Calculated properties

wurtzite AlN in No. 186, Li(Al)-O(N) pair, charge 0, spin 1/2, about Cs symmetry, nucleus: N with 3 Al at 1.82 to 1.85 Å and 1 Li at 1.92 Å, 3.31 Å from the atom with the most spin, mean of 2 alike; HSE06; ¹⁴N HFC principal value A_ii (lowest in magnitude): 1.32 MHz; intermediate-magnitude principal value of the ¹⁴N hyperfine tensor: 1.33 MHz; principal ¹⁴N hyperfine coupling constant of largest magnitude: 8.25 MHz; core-polarization correction to the ¹⁴N Fermi-contact hyperfine coupling: -2.17 MHz
BN in No. 216, Vac(B)-H(i) pair, charge +1, spin 3/2, about C3v symmetry, nucleus: N with 1 H at 1.03 Å and 3 B at 1.56 Å, 2.78 Å from the atom with the most spin; HSE06 (remark: a state with opposed spins is lower; not HSE06's ground state); ¹⁴N HFC principal value A_ii (lowest in magnitude): -0.01 MHz; intermediate-magnitude principal value of the ¹⁴N hyperfine tensor: -0.01 MHz; principal ¹⁴N hyperfine coupling constant of largest magnitude: 4.58 MHz; core-polarization correction to the ¹⁴N Fermi-contact hyperfine coupling: -1.71 MHz
wurtzite GaN in P63mc, Al on Ga's site next to Li on Ga's site, charge -1, spin 1/2, about C1 symmetry, nucleus: N with 4 Ga at 1.95 to 1.96 Å, 2.99 Å from the atom with the most spin, the higher in isotropic coupling's size of 2 such; HSE06; ¹⁴N HFC principal value A_ii (lowest in magnitude): 1.79 MHz; intermediate-magnitude principal value of the ¹⁴N hyperfine tensor: 1.82 MHz; principal ¹⁴N hyperfine coupling constant of largest magnitude: 9.11 MHz; core-polarization correction to the ¹⁴N Fermi-contact hyperfine coupling: -2.32 MHz